[HISS] substitutional N on an O site near the amorphous HfO2/amorphous In2O3 interface, 5.5 Å into the amorphous In2O3 from interface 1 (remark: one site in one model; the glass itself may hold the carrier; includes a wider rearrangement of the stack; a lower state of another sort isn't counted; an unsure charge correction; the same calculation in HSE06 missed its lab check): thermodynamic transition level ε(+7/+5) relative to the valence band maximum of amorphous In2O3 = 1.97 eV, thermodynamic transition level ε(+5/+4) relative to the valence band maximum of amorphous In2O3 = 2.96 eV